pristine Rh(111), surface Rh atom (bonded to 9 Rh, and to C of the adsorbate; 0.1 Å above the adsorbate-free surface's top heavy atom; one of 2 alike) beside intact adsorbed CH2, coverage 1.01 per nm²
functional: r²SCAN+rVV10
remark: at best metastable, as a reacted form is lower
d_min(Rh–Rh): 2.66 Å
longest Rh–Rh bond length: 2.74 Å
distance from surface Rh to the bonded C atom of the adsorbate: 2.01 Å